Compound & Space group & System & Theory & Remark & O 1s XPS chemical shift vs. the mean of all oxygen sites in the defect-free crystal [eV] \\
\hline
IGZO & P2/m & Hf–O complex (Hf$_{In}$–O$_{i}$), Ga and Zn ordered in rows, charge -1, on the O site with 1 Zn at 1.98 Å and 3 In at 2.15 to 2.17 Å and the In site with 6 O at 2.15 to 2.21 Å, atom: O with 1 Hf at 2.04 Å, 2 Zn at 2.04 to 2.58 Å, 1 In at 2.06 Å and 4 O at 2.40 to 2.55 Å, part of the defect & PBEsol ΔSCF on r2SCAN geometries & such values missed their lab check & -1.70 \\